r²SCAN predicts that Lu2MgS4 in Fd-3m has a total magnetic moment per atom of 0.00 μB/atom.
r²SCAN gives Rb2LiTbCl6 in Fm-3m (remark: 4f moments left out) a total magnetic moment per atom of 0.00 μB/atom.
r²SCAN predicts that VSb6O12 in R-3 has a total magnetic moment per atom of 0.00 μB/atom.
HSE predicts that chromatite (calcium chromate) has a total magnetic moment per atom of 0.00 μB/atom.
optB86b-vdW predicts that 1T-platinum ditelluride has a total magnetic moment per atom of 0.00 μB/atom.
r²SCAN predicts that HfZr3O8 in P-1 has a total magnetic moment per atom of 0.00 μB/atom.
r²SCAN predicts that Mn3CoSi4 in R3 has a total magnetic moment per atom of 0.78 μB/atom.
optB86b-vdW predicts that hexagonal tantalum diboride has a total magnetic moment per atom of 0.00 μB/atom.
r²SCAN gives Sc2S in P4/nmm a total magnetic moment per atom of 0.12 μB/atom.
r²SCAN gives Mg2Pd3In3 in P63/mcm a total magnetic moment per atom of 0.00 μB/atom.
r²SCAN gives Mg3Pd4Au in Cmmm a total magnetic moment per atom of 0.00 μB/atom.
r²SCAN predicts that Ca4HgSe5 in R3m has a total magnetic moment per atom of 0.00 μB/atom.
HSE gives cubic GeTe in Fm-3m a total magnetic moment per atom of 0.00 μB/atom.
r²SCAN predicts that Ca2P2Se6 in P21/c has a total magnetic moment per atom of 0.00 μB/atom.
r²SCAN gives MnPt2Se6 in C2/m (remark: the magnetic order is undecided) a total magnetic moment per atom of 0.38 μB/atom.
rev-vdW-DF2 gives GeH3Cl in Cmc21 a total magnetic moment per atom of 0.00 μB/atom.
r²SCAN predicts that Sc3As2Se in Pmmn has a total magnetic moment per atom of 0.00 μB/atom.
r²SCAN gives BaLaGa3O7 in Cmm2 a total magnetic moment per atom of 0.00 μB/atom.
r²SCAN gives Sr2YCu3O7 in Pmmm a total magnetic moment per atom of 0.00 μB/atom.
r²SCAN gives VNi in P4/mmm a total magnetic moment per atom of 0.00 μB/atom.
r2SCAN+U gives wolframite-type manganese tungstate a total magnetic moment per atom of 0.00 μB/atom.
r²SCAN predicts that CuPtSbS3 in P212121 has a total magnetic moment per atom of 0.00 μB/atom.
HSE gives PbZr2O2 in I4/mmm a total magnetic moment per atom of 0.00 μB/atom.
r2SCAN+rVV10 gives ScRh5 in Cmmm a total magnetic moment per atom of 0.00 μB/atom.
r²SCAN predicts that Tl3MnO6 in R-3 has a total magnetic moment per atom of 0.08 μB/atom.
r²SCAN predicts that PbIn2O5 in Pnma has a total magnetic moment per atom of 0.00 μB/atom.
r²SCAN gives Zr3TlN in Pm-3m a total magnetic moment per atom of 0.00 μB/atom.
r²SCAN gives DyCu6O8Cl in Fm-3m (remark: 4f moments left out) a total magnetic moment per atom of 0.12 μB/atom.
r²SCAN gives Be2GeSiN4 in Pc a total magnetic moment per atom of 0.00 μB/atom.
r²SCAN gives Sc4GaS3 in R-3m a total magnetic moment per atom of 0.00 μB/atom.
r2SCANh predicts that mercuric sulfate in Pmn21 has a total magnetic moment per atom of 0.00 μB/atom.
r2SCAN+rVV10 predicts that CdIn4P4Se in I-4 has a total magnetic moment per atom of 0.00 μB/atom.